Simulation summary

[SevenNet-l3i5+D3(BJ) (machine-learned potential)] HfZr2TiO8 in I-42m, no. 121, -1.5% uniaxial strain parallel to [100]: V/N = 11 A^3/atom
[PET-OMat-S (machine-learned potential)] WAl4 in Cm, no. 8, +1% biaxial strain parallel to (010): E_strain = 2.486 meV/atom, direction-averaged in-plane stress σ_ip (positive for tension) = 2.424 GPa
[PET-OMAD-S (machine-learned potential)] In3AlPAs3 in Pm: V/N = 26 A^3/atom
[DFT-PBE] Li7Cu2N3 in R-3m, no. 166 (remark: without LO-TO splitting): highest Γ-point phonon frequency = 791 1/cm